## the gas-phase abstraction Zn(C2H5)2 + CH3 → Zn(C2H4)(C2H5) + CH4
r2SCAN-D4//ωB97X-D3(BJ) results
enthalpy change of the reaction at 298 K: -52.2 kJ mol⁻¹

## the gas-phase protolysis Ta(N(CH3)2)5 + HI → Ta(N(CH3)2)4I + HN(CH3)2
ωB97M-V//ωB97X-D3(BJ) results
remark: this method missed its lab check on transition metals' reaction enthalpies
enthalpy change of the reaction at 298 K: -88.9 kJ mol⁻¹
molar Gibbs energy change on reaction at 100 °C and a pressure of 1 bar: -107.5 kJ mol⁻¹
molar Gibbs energy change on reaction at 200 °C and a pressure of 1 bar: -111.4 kJ mol⁻¹
molar Gibbs energy change on reaction at 300 °C and a pressure of 1 bar: -114.9 kJ mol⁻¹
molar Gibbs energy change on reaction at 400 °C and a pressure of 1 bar: -118.0 kJ mol⁻¹